{"formula": "aqueous [WO(C2H2O3)(OH)2(H2O)]", "case": "distorted octahedral, singlet, ligand bound by 1 alcohol O and 1 carboxyl O; ligand, in any protonation state: glycolate", "xc": "B3LYP-D4/C-PCM with no outer waters", "O–H bond length of the H with the most positive partial charge [angstrom]": 0.971, "zero-point vibrational energy [kJ mol⁻¹]": 261.8, "coordination number of W": 6}
{"formula": "O vacancy with added S near the amorphous Al₂O₃/amorphous InGaZnO₄ interface", "case": "z = 2.0 Å into amorphous Al₂O₃, with z = 0 at interface 1", "xc": "DFT-HSE06", "remark": "one site in one model; not checked against measurements", "E_b(S) at constant q = +1 (vs. free S atom, E_b > 0 means bound) [eV]": 2.89, "E_b(S) at constant q = 0 (vs. free S atom, E_b > 0 means bound) [eV]": 4.09}
{"formula": "Ge", "sg": "Fd-3m", "case": "Al on Ge's site at the intrinsic stacking fault on (111), charge 0, with its carrier, as in a heavily doped crystal", "xc": "r2SCAN (VASP)", "QTAIM charge of Al in the site adjacent to the fault plane [e]": 1.8, "minimum Al–Ge separation for the site nearest the fault plane [angstrom]": 2.462, "Al off-site displacement (site nearest the fault plane) [angstrom]": 0.01, "Bader charge of Al far from the fault [e]": 1.8, "d_min(Al–Ge) far from the fault [angstrom]": 2.453, "off-site shift Δr(Al) at a site remote from the fault [angstrom]": 0.00}
{"formula": "adsorbate-free cubic-phase TaN(100) with structural distortion", "case": "surface Ta atom (bonded to 5 N, and to O of the adsorbate; 0.7 Å below the adsorbate-free surface's top heavy atom; one of 2 alike) beside intact adsorbed Mo(CO)6, surface concentration Γ = 0.65 nm⁻²", "xc": "r2SCAN+rVV10", "remark": "the thin slab distorts; the surface is metastable, as it has a lower form", "shortest Ta-N bond distance [angstrom]": 2.10, "Ta-N bond length (max) [angstrom]": 2.31, "interatomic distance of the Ta-O bond (substrate to adsorbate) [angstrom]": 2.27}
{"formula": "EtSH adsorbed on amorphous SiO2 with 4.1 Si-CH3 per nm²", "case": "coverage 0.69 per nm², intact", "xc": "ωB97M-V//r2SCAN+rVV10", "remark": "not checked against measurements; one small patch, and a learned potential made the glass", "adsorption energy E_ads (negative = exothermic) [eV]": -0.57}
{"formula": "gas-phase oxidative addition Ru(cymene) + H2 → RuH2(cymene)", "case": "cymene: p-cymene", "xc": "r2SCAN-D4 on a saddle from the learned potential OrbMol-v2", "remark": "not checked against measurements; DFT didn't confirm this saddle", "transition-state electronic energy relative to the separated reactants (triplet path, step 1 of 2) [kJ/mol]": -7.9}
{"formula": "perovskite SrTiO3 with 4 Ca for Sr in 8 formula units", "case": "one quasi-random cell, (001) film clamped to the lattice of SrRuO3, space group Pm, pseudocubic axes a ≤ b, single domain at 0 K and fixed strain", "xc": "r2SCAN+rVV10 with PBEsol's Born charges and ε∞", "remark": "this method missed its lab check; the perovskite cell's tilts and polarity may come from its cation order; for one orientation of the dopants; the cell is polar, so this may be a frozen ferroelectric's response; omits the quantum motion that keeps real SrTiO3 non-polar", "smallest principal static dielectric constant ε_s,min": 34.6, "middle eigenvalue of the static dielectric tensor": 92.8, "largest eigenvalue of the static dielectric tensor": 179}
{"formula": "amorphous HfO₂ surface bearing 6.7 OH groups per nm²", "case": "reaction O-H* + HfCp2Me2 → O-Hf(C5H5)2Me* + CH4 (HfCp2Me2 = bis(cyclopentadienyl)dimethylhafnium) at a full inhibitor layer of (dimethylamino)trimethylsilane (bound by SiMe3(NMe2) + H* → SiC3H9* + C2H7N; 2.5 per nm²), less one molecule per cell,, simulation cell cross-section 1.19 nm²", "xc": "r2SCAN+rVV10", "remark": "one patch of a glass that a learned potential made", "H–C distance of the forming or breaking bond in the activated complex [angstrom]": 1.28, "Hf–O distance of the forming or breaking bond in the activated complex [angstrom]": 3.67, "O–H distance of the forming or breaking bond in the activated complex [angstrom]": 1.38, "Hf–C distance of the forming or breaking bond in the activated complex [angstrom]": 2.38}
{"formula": "amorphous InGaZnO_x (In/Ga/Zn molar ratio 2/1/1)", "case": "O atom (bonded to 1 In, 1 Ga and 2 Zn; 2.97 Å from the defect) at an O vacancy holding two H (charge +2; as one H on metal and a hydroxyl; the missing O was bonded to 4 In; nearest metals In at 2.0 Å, In at 2.3 Å, In at 2.4 Å, In at 2.7 Å and In at 3.6 Å)", "xc": "DFT-r2SCAN", "remark": "such values missed their lab check; a learned potential made the glass", "¹⁷O quadrupolar coupling constant C_Q [MHz]": 2.99, "asymmetry parameter η of the electric field gradient tensor": 0.71}
{"formula": "Sb substituting for one Co atom 1.9 Å beneath the (0001) surface of ferromagnetic Co", "xc": "rev-vdW-DF2", "perpendicular height of antimony measured from the outermost atoms of the clean surface [angstrom]": -1.89, "Sb displacement from the ideal lattice site [angstrom]": 0.05, "distance from the antimony atom to its nearest cobalt neighbor [angstrom]": 2.54, "AIM atomic charge q_Sb [e]": 0.30, "change in the slab's magnetic moment [μB]": -3.4, "maximum displacement of the host atoms [angstrom]": 0.20}
{"formula": "gas-phase reaction OCHNCO → NHCO + CO", "xc": "RPBE//PBE0-D3(BJ)", "remark": "the same calculation in ωB97M-V missed its lab check on main-group barriers", "activation enthalpy at 298 K (one step) [kJ mol⁻¹]": 203.3}
{"formula": "In–O bond cleavage in the indium silicate cluster model [In(OH)₃–OSi(OH)₃]⁻ by aqueous HCl", "case": "microsolvated by 3 additional H2O, c(preassociated etchant) = 1 mol/L, entering ligand first adds to the metal center", "xc": "B3LYP-D4/C-PCM", "remark": "this method missed its lab check; the metal has fewer neighbors than in many solids, so may react far more easily than its film; the metal may hold too few waters; ωB97M-V's barriers on metals are below measured ones; forms with a further bridge, which can be much lower, were left out", "free energy rise between the two structures that determine the ωB97M-V barrier (25 °C) [kJ mol⁻¹]": 28.4}
{"formula": "layered hexagonal (held flat) ZnO with Mg on 75% of the cation sites", "case": "stress-free, one quasi-random Mg36Zn12O48 cell", "xc": "r2SCAN+rVV10", "volume per cation [Å³]": 21.99, "axial ratio c/a": 1.219}
{"formula": "O vacancy with added F near the amorphous Al₂O₃/amorphous InGaZn₄O₇ interface", "case": "z = 0.2 Å into amorphous InGaZn₄O₇, with z = 0 at interface 2", "xc": "DFT-HSE06", "remark": "one site in one model; a lower structure may be missing; includes a wider rearrangement of the stack; not checked against measurements", "F dissociation energy to interstitial F 7.0 Å into a-InGaZn₄O₇, E_F at the VBM of a-InGaZn₄O₇ [eV]": -0.67, "E_b (positive if bound) vs. interstitial F 7.0 Å into amorphous InGaZn₄O₇, E_F at mid-gap of amorphous InGaZn₄O₇ [eV]": 1.80}
{"formula": "otherwise Cl-covered Si(001)-2×1 with rebonded SB steps", "case": "reaction CH3* + H* → CH4(g) (recombinative desorption) at two neighbouring rebonded atoms at a step's foot (Ge-CH3 and Ge-H), 4.73 nm² cell", "xc": "r2SCAN+rVV10", "TS distance between the C and H atoms that become bonded [angstrom]": 1.42, "R(Ge-C) in the transition-state geometry, bond broken [angstrom]": 2.22, "R(Ge-H) in the transition-state geometry, bond broken [angstrom]": 1.91, "lower bound on the imaginary vibrational wavenumber of the transition state [cm-1]": 1267}
{"formula": "PCl₃ adsorbed on the bare (111) facet of Rh", "case": "molecular adsorption, coverage 1.01 nm⁻²", "xc": "r2SCAN+rVV10", "remark": "at best metastable, as a reacted form is lower in r2SCAN+rVV10", "net atoms-in-molecules (Bader) charge on the adsorbate [e]": 0.03, "change in work function on adsorption (ΔΦ) [eV]": -0.35}
{"formula": "Si–O bond cleavage in Si(OSiH₃)₂(OH)-OSiH₃ (a cluster model of SiO₂) by OH⁻ in aqueous solution", "case": "3 additional explicit water molecules, 1 M etchant, associative mechanism", "xc": "PBE0-D3(BJ)/SMD//B3LYP-D4", "remark": "this method missed its lab check", "free energy of the pre-reaction complex with respect to the isolated reactants at 25 °C [kJ mol⁻¹]": -23.9, "Gibbs activation energy ΔG‡ of TS1 measured from the separate reactants (2 H transfers with formation of the Si-O bond, 25 °C) [kJ mol⁻¹]": 51.6, "ΔG of the adduct intermediate with respect to the separate reactants at 25 °C [kJ mol⁻¹]": 5.5, "ΔG(isolated reactants → transition state 2) for cleavage of the Si–O bond at 25 °C [kJ mol⁻¹]": 33.3, "Gibbs free energy change from the separated reactants to the product complex at 25 °C [kJ mol⁻¹]": -17.1}
{"formula": "CI₃ + H⁻ channel of DEA to gaseous CHI₃", "xc": "CCSD(T)//ωB97X-D3(BJ)", "remark": "not checked against measurements", "0 K thermochemical threshold energy [eV]": 3.13}
{"formula": "amorphous Al2O3 with 7.2 OH per nm²", "case": "trimethylaluminium adsorbed on a full inhibitor layer of bis(dimethylamino)dimethylsilane (bound by SiMe2(NMe2)2 + H* → SiC4H12N* + C2H7N; 1.8 per nm²), less one molecule per cell,, 1.11 nm² cell", "xc": "r2SCAN+rVV10", "remark": "one patch of a glass that a learned potential made; the slab has a lower form", "shortest distance from the molecule's Al to the surface's O [angstrom]": 1.91, "elevation of the precursor's Al above the highest non-hydrogen atom of the undisturbed layer [angstrom]": -0.5, "Bader net charge of the adsorbate [e]": 0.02}
{"formula": "rutile GeO2", "sg": "P42/mnm", "case": "vacancy of Ge, charge -2, spin 1, about Ci symmetry, nucleus: O with 2 Ge at 1.77 to 1.78 Å, 2.77 Å from the atom with the most spin, mean of 2 alike", "xc": "PBEsol on HSE06 geometries", "¹⁷O hyperfine coupling (A_xx + A_yy + A_zz)/3 [MHz]": -5.21, "electron–nuclear dipolar coupling constant T for ¹⁷O (A∥ = A_iso + 2T) [MHz]": -4.92, "spin-up minus spin-down electron count in the atom's Voronoi cell [electrons]": 0.076}
{"formula": "gaseous InCl2(OCH2CF3)", "case": "name: dichloro(2,2,2-trifluoroethoxo)indium", "xc": "ωB97X-D3(BJ)", "zero point energy (ZPE) [eV]": 1.355}
{"formula": "undercoordinated Si atom with two Si neighbours and one O neighbour near the interface of a La-doped HfO₂/SiO₂ stack on Si(001)", "case": "depth 0.4 Å in the Si, lower (001) face against SiO₂, interface 4", "xc": "HISS", "remark": "one site in one model; shallow levels aren't counted", "preferred charge state for a Fermi level at the Si valence-band edge [e]": 1, "thermodynamically stable charge state for E_F at the Si CBM [e]": 0.00}
{"formula": "amorphous In-Ga oxide (In:Ga = 1:2)", "case": "O atom (bonded to 3 Ga; 2.53 Å from the defect) at interstitial H (charge +1; as a hydroxyl; nearest metals Ga at 2.5 Å, Ga at 2.5 Å, Ga at 2.7 Å, Ga at 3.3 Å and Ga at 3.5 Å)", "xc": "DFT-r2SCAN", "remark": "such values missed their lab check; a learned potential made the glass", "¹⁷O quadrupolar coupling constant C_Q [MHz]": 5.89, "asymmetry parameter η of the electric field gradient tensor": 0.66}
{"formula": "2H-molybdenum disulfide", "case": "F_{S} defect, 2H polytype, at the measured lattice, charge -1, atom: Mo with 1 F at 2.16 Å and 5 S at 2.39 to 2.41 Å, 2.2 Å from the defect", "xc": "HSE06 ΔSCF on r2SCAN geometries", "remark": "such values missed their lab check, which had only other elements", "Mo 3d binding energy shift with respect to the pristine bulk [eV]": -0.32}
{"formula": "amorphous Si3N4 with 4.3 NH2 and 4.3 NH per nm²", "case": "reaction [C2H3O2]* + Mo(C6H6)2 → [C2H3O2]Mo(C6H6)* + C6H6 at a full inhibitor layer of acetic acid (bound by AcOH + NH2* → C2H3O2* + NH3; 4.3 per nm²), 1.16 nm² cell", "xc": "rev-vdW-DF2//r2SCAN+rVV10", "remark": "not checked against measurements; a structure isn't fully relaxed; from a constrained structure, not a true saddle; its edge-sharing tetrahedra may be unusually reactive; one patch of a glass that a learned potential made; the slab has a lower form; the true top may be higher", "E_TS − E(separated reactants) [eV]": 0.13}
{"formula": "the gas-phase dissociative ionization e⁻ + Ta(GeH3)Cl4 → TaCl4⁺ + GeH3 + 2 e⁻", "xc": "PBE0-D3(BJ)//ωB97X-D3(BJ)", "remark": "not checked against measurements", "0 K thermochemical threshold energy [eV]": 8.95}
{"formula": "SiHF₃* → SiF₃* + H* on the Si-terminated tetragonal WSi₂(112) surface", "xc": "harmonic transition-state theory on RPBE//rev-vdW-DF2", "log10 of the forward rate constant in s⁻¹ at 200 °C": 5.1, "log10 of the forward rate constant in s⁻¹ at 300 °C": 6.2, "log10 of the forward rate constant in s⁻¹ at 400 °C": 7.0, "log10 of the backward rate constant in site⁻¹ s⁻¹ at 300 °C and unit coverages": -2.3, "log10 of the reaction probability per gas-surface collision at 300 °C": -10.0}
{"formula": "Pca2₁ HfO₂ with Si on 3.12% and Ti on 3.12% of the cation sites", "case": "at zero stress, single quasirandom Hf₃₀SiTiO₆₄ supercell without domain walls, tensor axes: 1 long axis, 3 along P (P = 0 in fluorite)", "xc": "DFT-r2SCAN", "remark": "not checked against measurements", "piezoelectric stress coefficient e33 [C/m²]": -1.76, "piezoelectric stress coefficient e31 [C/m²]": -2.99, "piezoelectric stress coefficient e32 [C/m²]": -1.82, "piezoelectric stress coefficient e15 [C/m²]": -0.64, "piezoelectric stress coefficient e24 [C/m²]": 0.67}
{"formula": "the aqueous cleavage of the Ge-O bond of GeF3-OSiH3 (a cluster model of SiGe's oxide) by F⁻", "case": "3 further explicit waters, etchant at 1 mol/L, associative path", "xc": "LC-ωPBE-D3(BJ)/SMD//B3LYP-D4", "remark": "this method missed its lab check; no saddle was found, so a constrained structure stands in for it; in ωB97M-V/SMD it lies below a neighboring minimum, so is no barrier from that side", "free energy of TS1 (Ge–O formation with H transfer) relative to the isolated reactants at 25 °C [kJ mol⁻¹]": 41.9}
{"formula": "clean (101̄0) surface of AlN", "case": "N atom (bonded to 2 H and C, and to Al of the surface; donating an H bond to N) of intact adsorbed aniline, surface concentration Γ = 1.08 nm⁻²", "xc": "r2SCAN on r2SCAN+rVV10 geometries", "N Bader charge (ground state) [e]": -1.43, "Bader charge of N with the core hole (hole charge included) [e]": -1.33, "gain in QTAIM electron population of the adsorbate due to the core hole (exaggerates the charge transfer)": 0.19}
{"formula": "GaN (P63mc) with S on 2.78% of the N sites (1.2×10²¹ cm⁻³)", "case": "periodic array of neutral dopants, at the undoped r2SCAN lattice", "xc": "DFT-r2SCAN", "remark": "the same calculation in HSE06 missed its lab check", "relative shift in the optical (conductivity) effective mass caused by the spin–orbit interaction (undoped host, rigid-band model, matched electron concentration) [%]": 0.0}
{"formula": "t-phase Hf₀.₅Zr₀.₅O₂ (space group P42/nmc) with 6.25 cation% Ti", "case": "on a (111) polar-phase template at -1% epitaxial strain, in its own energetically favored orientation, one Hf₁₅Zr₁₅Ti₂O₆₄ quasirandom configuration", "xc": "HSE06 on r2SCAN+rVV10 geometries", "remark": "not checked against measurements; the tetragonal cell is distorted, and is tetragonal only on average", "computed energy gap (counting any defect levels) [eV]": 5.16}